Simulation summary

Formula	Case	Method	Remark	Result
silanol-terminated SiO₂ (α-cristobalite, (101) face) with 4.9 single ≡Si–OH sites per nm²	Si atom (in a molecule with no bond to the surface; bonded to 3 O and C) of intact adsorbed SiMe(OMe)3, surface concentration Γ = 0.61 nm⁻²	PBEsol ΔSCF on r2SCAN+rVV10 geometries	its lab check passed, but had no case like this	core-level Si 2p3/2 binding energy (from the vacuum level of the adsorbate-free surface, calibrated to one measured line) 108.11 eV; core-level Si 2p3/2 binding-energy shift (relative to the substrate's own line) -0.29 eV
clean m-HfO₂(1̄11)	Si atom (bonded to 4 O, and to O of the surface) of intact adsorbed Si(OEt)4, surface concentration Γ = 0.76 nm⁻²	PBEsol ΔSCF on r2SCAN+rVV10 geometries	its lab check passed, but had no case like this	core-level Si 2p3/2 binding energy (from the vacuum level of the adsorbate-free surface, calibrated to one measured line) 108.03 eV
clean m-ZrO₂(1̄11)	Si atom (bonded to 3 Cl and Si) of intact adsorbed Si2Cl6, surface concentration Γ = 0.75 nm⁻²	PBEsol ΔSCF on r2SCAN+rVV10 geometries	its lab check passed, but had no case like this; at best metastable, as a reacted form is lower	core-level Si 2p3/2 binding energy (from the vacuum level of the adsorbate-free surface, calibrated to one measured line) 107.38 eV
clean Co(0001)	Si atom (in BrSi; bonded to Br, and to 4 Co of the surface) of reacted SiBr4 (split into BrSi (on Co) and 3 × Br (on Co)), surface concentration Γ = 1.19 nm⁻²	PBEsol ΔSCF on r2SCAN+rVV10 geometries	its lab check passed, but had no case like this; other products may be lower	core-level Si 2p3/2 binding energy (from the Fermi level, calibrated to one measured line) 99.76 eV
Si(100)-(2×1) with every dimer capped by one NH₂ and one H, the NH₂ groups aligned on one side of the row	surface Si atom (bonded to N and 2 Si, and to C of the adsorbate; 1.5 Å below the adsorbate-free surface's top heavy atom) beside reacted C2H4 (inserted into a surface Si-Si bond), surface concentration Γ = 0.85 nm⁻²	PBEsol ΔSCF on r2SCAN+rVV10 geometries	other products may be lower	core-level Si 2p3/2 binding energy (from the vacuum level of the adsorbate-free surface, calibrated to one measured line) 104.12 eV; core-level Si 2p3/2 binding-energy shift (relative to the substrate's own line) 0.74 eV
pristine CoSi₂(111) terminated by a complete Si–Co–Si triple layer	Si atom (bonded to 3 H and N) of intact adsorbed SiH3(NMe2), surface concentration Γ = 0.91 nm⁻²	r2SCAN ΔSCF on r2SCAN+rVV10 geometries	its lab check passed, but had no case like this; at best metastable, as a reacted form is lower	core-level Si 2p3/2 binding energy (from the Fermi level, calibrated to one measured line) 101.28 eV; core-level Si 2p3/2 binding-energy shift (relative to the substrate's own line) 1.89 eV; initial-state part of the Si 2p3/2 shift (relative to the substrate's own line) 0.42 eV; final-state (screening) part of the Si 2p3/2 shift (relative to the substrate's own line) 1.47 eV
β-Si3N4(0001) with 6.0 NH2 and 6.0 NH per nm²	Si atom (in C6H18N3Si; bonded to 3 N, and to N of the surface) of the adsorbed product of the step N-H* + SiH(NMe2)3 → N-Si(NMe2)3* + H2, coverage 0.67 per nm²	r2SCAN ΔSCF on r2SCAN+rVV10 geometries	its lab check passed, but had no case like this; the product may have lower forms	core-level Si 2p3/2 binding energy (from the vacuum level of the adsorbate-free surface, calibrated to one measured line) 105.25 eV; core-level Si 2p3/2 binding-energy shift (relative to the substrate's own line) 0.58 eV; initial-state part of the Si 2p3/2 shift (relative to the substrate's own line) 0.18 eV; final-state (screening) part of the Si 2p3/2 shift (relative to the substrate's own line) 0.40 eV
clean (010)-oriented NiSi surface (Pnma convention, b shorter than a and c)	surface Si atom (bonded to 6 Ni and Si, and to Ti of the adsorbate; 1.4 Å below the adsorbate-free surface's top heavy atom) beside reacted TiI4 (split into I2Ti (on Ni and Si), I (on Si) and I (on Ni)), surface concentration Γ = 0.89 nm⁻²	RPBE ΔSCF on r2SCAN+rVV10 geometries	its lab check passed, but had no case like this; the thin slab distorts; the surface is metastable, as it has a lower form; other products may be lower	core-level Si 2p3/2 binding energy (from the Fermi level, calibrated to one measured line) 99.59 eV; core-level Si 2p3/2 binding-energy shift (relative to the substrate's own line) -0.09 eV